Calculated properties

Crystal	Symmetry	Method	Reuss bulk modulus at 300 K from a machine-learning interatomic potential [GPa]
Pr2MgAg3Au4	R-3m, rhombohedral	a learned potential, Reuss's bound at 300 K, on a structure that the potential relaxed and DFT didn't	88
Au2Al	Pnma, orthorhombic	a learned potential, Reuss's bound at 300 K, on a structure that the potential relaxed and DFT didn't	136.4
Zr5PdBi3	P6_3/mcm, hexagonal	a learned potential, Reuss's bound at 300 K, on a structure that the potential relaxed and DFT didn't	112.8
K3Y(BO3)2	Pnnm, orthorhombic	a learned potential, Reuss's bound at 300 K, on a structure that the potential relaxed and DFT didn't	67.5
KMgAsO3	P213	a learned potential, Reuss's bound at 300 K, on a structure that the potential relaxed and DFT didn't	48.3
Ta3Sb2	R-3m, rhombohedral	PET-OMAD, Reuss's bound at 300 K (on a structure that the potential relaxed and DFT didn't)	125